DFT results

MgGa2SnN4 (Pmn21); HSE06 hybrid DFT; magnetic moment 0.0 μB per atom
Li2CdTiO4 (P2/c); HSEsol; magnetic moment 0.0 μB per atom
tetragonal BiAsO4 (I4_1/a, No. 88); r2SCAN+rVV10; magnetic moment 0.0 μB per atom
monoclinic ZnFe2Sb2O8(OH)2 (P2_1/c, No. 14); r2SCAN+U; magnetic moment 0.0 μB per atom
Fe7Ga (I4/mmm); r2SCAN meta-GGA; magnetic moment 2.2 μB per atom
orthorhombic NH4MnF3; r2SCAN+U; magnetic moment 0.0 μB per atom
orthorhombic CsTlCaO3 (Cmcm, No. 63); r2SCAN0; magnetic moment 0.0 μB per atom
tetragonal Pr2Zn7Al (P-4m2, No. 115); r2SCAN meta-GGA (remark: 4f moments left out); magnetic moment 0.0 μB per atom
Ti3Bi (Cmcm); r2SCAN meta-GGA; magnetic moment 0.0 μB per atom
orthorhombic Cd4Te3Se (Pmm2, No. 25); r2SCAN+rVV10; magnetic moment 0.0 μB per atom
alpha-Bi2O2(SeO3); r2SCAN meta-GGA; magnetic moment 0.0 μB per atom
orthorhombic VSb2O5 (Pnma, No. 62); r2SCAN+U; magnetic moment 0.0 μB per atom
CuCd4Se5 (I-4m2); r2SCAN meta-GGA (remark: the magnetic order is undecided); magnetic moment 0.0 μB per atom
Zn5Se4S (R3m); optB86b-vdW; magnetic moment 0.0 μB per atom
rhombohedral Li3Ho5S8 (R-3m, No. 166); r2SCAN meta-GGA (remark: 4f moments left out); magnetic moment 0.0 μB per atom
hexagonal TbPt2Sn (P6_3/mmc, No. 194); r2SCAN meta-GGA (remark: 4f moments left out); magnetic moment 0.0 μB per atom
SrMgSi (Pnma); r2SCAN meta-GGA; magnetic moment 0.0 μB per atom
Sr2YO3 (Immm); r2SCAN meta-GGA; magnetic moment 0.0 μB per atom
tetragonal BaCu8P4 (I4/m, No. 87); r2SCAN meta-GGA; magnetic moment 0.0 μB per atom
monoclinic Ag2In2SiSe6 (Cc, No. 9); r2SCAN+rVV10; magnetic moment 0.0 μB per atom
orthorhombic Zr4BN (Cmmm, No. 65); r2SCAN meta-GGA; magnetic moment 0.0 μB per atom
tetragonal CuMnBr4 (I-4, No. 82); r2SCAN meta-GGA; magnetic moment 0.7 μB per atom
zinc-blende CoO; r2SCAN meta-GGA; magnetic moment 0.0 μB per atom
trigonal Nd3Bi2Se (P-3m1, No. 164); r2SCAN+rVV10 (remark: 4f moments left out); magnetic moment 0.0 μB per atom